GGA-PBEsol gives a thin film exposing the (110) face of AlN (aluminum nitride) (thickness of about 9 Å, with substitution of the outermost Al by Ga) an EA of 4.23 eV.
r²SCAN gives a neutral Si monovacancy (VSi) in sillimanite (Al2SiO5) [Pnma] (32 atoms/cell) a net spin magnetization integrated over the cell of 4 μ_B.
HSE predicts that the (010) face of ordered GeS0.2Te0.8 [Cm] (6.1 Å slab) has an EA of 4.16 eV.
r²SCAN gives the (110) face of alpha-tantalum (13.9 Å slab) a density of states within about 0.2 eV of the Fermi energy of 1.174 states/eV per atom.
PBE+D3 gives the (110) face of H4NBr [P-43m] (11.2 Å slab) an EA of 1.50 eV.
vdW-DF2 predicts that L12 Au3Pd [Pm-3m] has a cell volume per atom of 19.7 Å³ per atom.
GGA-PBE gives Nb2Ti3C2N3 [R3m] a cell parameter a of 3.071 Å and a unit cell dimension c of 37.89 Å.
GGA-PBEsol gives the (010) surface of KNa2Cl3 [Immm] (14.8 Å film) a VBM depth below vacuum of 6.44 eV.
rev-vdW-DF2 predicts that Ge2BiSb3Te8 [Pm] has a cell parameter a of 7.457 Å, a b-axis lattice constant of 4.294 Å, a unit cell dimension c of 14.04 Å, a ρ of 6.535 g/cm³, a mean nearest-neighbour (NN) spacing of 2.984 Å and a β angle of the conventional unit cell of 100.2 °.
PBE+D3(BJ) gives NbAlN2Br2 [Pm] an incompressibility of 56 GPa.
PET-OMat-S (machine-learned potential) predicts that a Te substitutional on Br (TeBr) in ordered LiCl0.75Br0.25 [Cmmm] (on 1 of 4 sublattice sites) has a substitution energy E_sub of 3.14 eV.
HSE06@PBE gives an As substitutional on Se (AsSe) (site 1 of 2) in ordered GeS0.5Se1.5 [C2] (4.17% As-doped) a calculated widest band gap in the vicinity of the Fermi level of 1.427 eV, a calculated E_gap (HOMO-LUMO) of 1.427 eV, a net spin magnetization integrated over the cell of 1 μ_B and a maximum site-projected spin moment of 0.285 μ_B.